{"compound": "Au2CuZn4", "space_group": "R-3m", "method": "OFR2", "remark": "doubtful", "density of states within about 0.4 eV of the Fermi level [states/eV per atom]": 0.256}
{"compound": "Ni6InSn", "space_group": "P-6m2", "system": "substitutional Au impurity at the Ni site (site 2 of 2), 1 in 18", "method": "r2SCAN-L", "density of states within about 0.4 eV of the Fermi level [states/eV per atom]": 0.971}
{"compound": "Mg3HfPd4", "space_group": "I4/mmm", "method": "DFT (PBEsol)", "density of states within about 0.4 eV of the Fermi level [states/eV per atom]": 0.533}
{"compound": "Y4IrSi7", "space_group": "Cmcm", "system": "far pair", "method": "HSE06 hybrid DFT", "remark": "doubtful", "density of states within about 0.4 eV of the Fermi level [states/eV per atom]": 0.281}
{"compound": "Sr2TiTaO6", "space_group": "Fm-3m", "method": "EV93", "density of states within about 0.4 eV of the Fermi level [states/eV per atom]": 0.220}
{"compound": "Y2HfRh2", "space_group": "P4/mbm", "system": "neutral Hf vacancy, 30-atom cell", "method": "mBEEF", "density of states within about 0.4 eV of the Fermi level [states/eV per atom]": 0.697}
{"compound": "Pd6Sb2P", "space_group": "P31m", "system": "neutral Sb antisite on the Pd site (12-fold site), 27-atom cell", "method": "DFT (PBEsol)", "density of states within about 0.4 eV of the Fermi level [states/eV per atom]": 0.423}
{"compound": "NbSn2Se2S4", "space_group": "C2/m", "method": "HISS", "density of states within about 0.4 eV of the Fermi level [states/eV per atom]": 0.167}
{"compound": "6R-TaS2", "space_group": "R3m", "method": "HISS", "density of states within about 0.4 eV of the Fermi level [states/eV per atom]": 0.430}
{"compound": "HfPtNi4", "space_group": "F-43m", "method": "OFR2", "density of states within about 0.4 eV of the Fermi level [states/eV per atom]": 1.095}
{"compound": "HfZr6N7", "space_group": "I4/mmm", "system": "substitutional O impurity at the N site (site 2 of 4), 7.14% O", "method": "r2SCAN meta-GGA", "density of states within about 0.4 eV of the Fermi level [states/eV per atom]": 0.331}
{"compound": "Sn3Te2S2", "space_group": "P-1", "system": "substitutional Bi impurity at the Te site, 1 in 10", "method": "DFT (PBEsol)", "density of states within about 0.4 eV of the Fermi level [states/eV per atom]": 0.360}
{"compound": "Ga5Al3N5P3", "space_group": "P3m1", "system": "substitutional In impurity at the Ga site (site 4 of 5), 1 in 15", "method": "HSE06 hybrid DFT", "density of states within about 0.4 eV of the Fermi level [states/eV per atom]": 0.042}
{"compound": "Ta2Nb5", "space_group": "I4/mmm", "method": "r2SCAN meta-GGA", "density of states within about 0.4 eV of the Fermi level [states/eV per atom]": 1.351}
{"compound": "Zr3Ru2Si4", "space_group": "C2/m", "system": "neutral Si vacancy (9-fold site), 27-atom cell", "method": "HSE03", "density of states within about 0.4 eV of the Fermi level [states/eV per atom]": 0.432}
{"compound": "TiPd2", "space_group": "I4/mmm", "system": "substitutional Li impurity at the Pd site, 1 in 18", "method": "HSE12s", "density of states within about 0.4 eV of the Fermi level [states/eV per atom]": 0.429}
{"compound": "Ge7Si4C3", "space_group": "R3m", "system": "neutral Ge vacancy (site 2 of 7), 42-atom cell", "method": "r2SCAN+SOC", "density of states within about 0.4 eV of the Fermi level [states/eV per atom]": 0.121}
{"compound": "Sr2MgAg3Bi4", "space_group": "P-4m2", "system": "neutral native Mg interstitial, 30-atom cell", "method": "HISS", "density of states within about 0.4 eV of the Fermi level [states/eV per atom]": 0.241}
{"compound": "CuAl2-type Ta2Ni", "space_group": "I4/mcm", "method": "r2SCAN meta-GGA", "density of states within about 0.4 eV of the Fermi level [states/eV per atom]": 0.839}
{"compound": "ordered NbW0.25Mo0.75", "space_group": "P4/mmm", "system": "substitutional Mn impurity at the Mo site (site 1 of 2), 1 in 12", "method": "r2SCAN meta-GGA", "density of states within about 0.4 eV of the Fermi level [states/eV per atom]": 0.666}
{"compound": "Sc2ZrGa9", "space_group": "P4/mmm", "method": "DFT-LDA", "density of states within about 0.4 eV of the Fermi level [states/eV per atom]": 0.357}
{"compound": "Co2PdCuO", "space_group": "P4/mmm", "method": "DFT (PBEsol)", "density of states within about 0.4 eV of the Fermi level [states/eV per atom]": 1.054, "spin polarisation near the Fermi level [%]": -75.54, "largest spin moment on one atom [μB]": 1.307}
{"compound": "HfZr2Ti4N7", "space_group": "R3m", "system": "substitutional O impurity at the N site (site 4 of 7), 14.3% O", "method": "r2SCAN+SOC", "density of states within about 0.4 eV of the Fermi level [states/eV per atom]": 0.411}
{"compound": "LaRhSb2", "space_group": "C2/m", "system": "neutral native Sb interstitial, 32-atom cell", "method": "TM", "density of states within about 0.4 eV of the Fermi level [states/eV per atom]": 0.555}